DFT results

DFT-r2SCAN gives Zr₅Al₃C(213̄1) (space group P6₃/mcm) a surface energy γ of 1.9 J/m².
DFT-r2SCAN predicts that Sr₂InAlO₅(411) (space group Ima2) (remark: may be polar) has a surface energy γ of 1.4 J/m².
DFT-r2SCAN gives Fe₄NiSb₄ (space group I4/m) a B0 of 63 GPa.
r2SCAN+rVV10 predicts that Mg₂Zr₃Sb₃ (space group P6₃/mcm) has a formation enthalpy of -0.5 eV/atom.
DFT-r2SCAN gives lithium tungsten oxide (Li₂WO₄) (space group Fd3̄m) a calculated bandgap energy of 5.3 eV. As measured, Li2WO4 (R-3) has an optical gap of 3.5 eV (indirect allowed Tauc fit, UV-Vis Kubelka-Munk Tauc plot).
DFT-r2SCAN gives ordered Ba₂.₅Sr₀.₅In₂O₆(111) (space group Cmmm) a surface energy γ of 0.8 J/m².
DFT-HSE06 predicts that CoSbS₃ (space group R3̄) has a calculated minimum direct band gap of 1.51 eV.
HSE06, as a correction to r2SCAN+rVV10 gives LiMgCd₂InS₅(001) (space group Pm) a HSE06 ionization potential of the most stable surface of 7.17 eV and an electron affinity χ calculated with HSE06 of 4.78 eV.
DFT-r2SCAN gives Cu₄S₃ (space group P6₃/m) a magnetic moment per atom of 0.0 μ_B/atom.
RPBE gives La₄Ni₃Au(001) (space group Pmm2) a DFT (RPBE) adsorption energy for O* of -1.91 eV, a DFT (RPBE) adsorption energy for C* of 2.12 eV and a RPBE adsorption energy of C relative to that of O of 4.03 eV.
DFT-r2SCAN gives Mg₁₂Ni₅Ti₂O₂₁ (space group C2) (remark: the magnetic order is undecided) a magnetic moment per atom of 0.1 μ_B/atom.
DD-r2SCANH with spin-orbit coupling predicts that CuSi₂N₃ (space group Cmc2₁) has a DD-r2SCANH minimum direct gap minus fundamental gap of 0.29 eV.
r2SCAN+rVV10 predicts that Ag₂ZnBe₃Al₂Te₈ (space group P1) has a G of 25 GPa and an E of 65 GPa.
DFT-r2SCAN predicts that Pd₅Au₄Sn (space group P4̄m2) has a magnetic moment per atom of 0.0 μ_B/atom.
DFT-r2SCAN gives Na14LiCuSi16O16N16 (space group P1) a G of 68 GPa and an E of 170 GPa.
r2SCAN+rVV10 gives zinc blende aluminium phosphide (space group F4̄3m) a B0 of 92 GPa. Measurements on AlP (F-43m) find a bulk modulus of 95 GPa.
DFT-r2SCAN gives an interstitial He atom in Sc₂IrO₆ (space group P4₂/mnm) a binding energy (BE) of one additional He atom of -1.26 eV, a volume occupied by a single inserted He atom of 1.3 Å^3 and a change in total magnetization of the cell upon insertion of one He atom of 0.00 μ_B.
DFT-PBEsol gives CdB₁₄As₄P₁₂ (space group P4̄2m) a G of 101 GPa and an E of 237 GPa.
r2SCAN+U gives Ba₂CoSbO₆ (space group Amm2) a mass per unit volume of 6.65 g/cm^3.
G0W0 with spin-orbit coupling predicts that cadmium hydroxyfluoride (Cd(OH)F) (space group P3̄m1) has a calculated bandgap energy of 4.9 eV.
r2SCANh predicts that LaIrO₃ (space group Pnma) has a calculated minimum direct band gap of 2.00 eV, a mass per unit volume of 9.96 g/cm^3 and a formation energy with respect to competing phases of 36 meV per atom.
r2SCAN+U gives Sr₇LaMn₈Se₈O₄₈ (space group P1) a formation enthalpy of -1.9 eV/atom.
DFT-r2SCAN predicts that SnAs₂O₇ (space group C2) has a magnetic moment per atom of 0.0 μ_B/atom.
r2SCAN+D4 gives LaBiSb (space group Cmcm) a magnetic moment per atom of 0.0 μ_B/atom.